Task: estimate the revPBE result for TiNbAlC in P63mc.
Answer: density of states within about 0.4 eV of the Fermi level 0.352 states/eV per atom

Task: estimate the vdW-DF-cx result for La4As3 in I-43d, #220.
Answer: density of states within about 0.4 eV of the Fermi level 0.811 states/eV per atom

Task: estimate the PBE+D3(BJ) result for ZrPbTe4 in Cmc21, #36.
Answer: density of states within about 0.4 eV of the Fermi level 0.191 states/eV per atom

Task: estimate the GGA-PBEsol result for Ti2TaNi2Al11 in P4mm, #99 (+3% biaxial strain in the (100) plane).
Answer: density of states within about 0.4 eV of the Fermi level 0.428 states/eV per atom

Q: What does GGA-PBE give for TaNbC in P21/m, #11?
A: The density of states within about 0.4 eV of the Fermi level is 0.387 states/eV per atom and the energy relative to the Pm order is 1.300 meV/atom.

Q: What does LDA give for Y3ScGa2N6 in Pmmm, #47?
A: The density of states within about 0.4 eV of the Fermi level is 0.108 states/eV per atom.

Q: What does GGA-PBE give for K2W3O9 in P-3m1, #164?
A: The density of states within about 0.4 eV of the Fermi level is 0.165 states/eV per atom.

Task: estimate the LDA result for ZrTi3S8 in P-4m2.
Answer: density of states within about 0.4 eV of the Fermi level 0.296 states/eV per atom

Task: estimate the GFN1-xTB (tight binding) result for Si7C3Ge4 in R3m.
Answer: density of states within about 0.4 eV of the Fermi level 0.095 states/eV per atom

Q: What does GGA-PBEsol give for CsBiRe2O8 in P-3m1 (+1.5% biaxial strain in the (0001) plane)?
A: The density of states within about 0.4 eV of the Fermi level is 0.488 states/eV per atom, the energy relative to the unstrained cell is 1.256 meV/atom and the mean in-plane stress, positive in tension is 0.694 GPa.

Q: What does LDA give for TaW2MoSe8 in Pmm2, #25 (-2% biaxial strain in the (010) plane) (remark: doubtful)?
A: The density of states within about 0.4 eV of the Fermi level is 0.279 states/eV per atom.

Q: What does MS2 give for NbW2HfSe8 in Pmm2, #25?
A: The density of states within about 0.4 eV of the Fermi level is 0.493 states/eV per atom.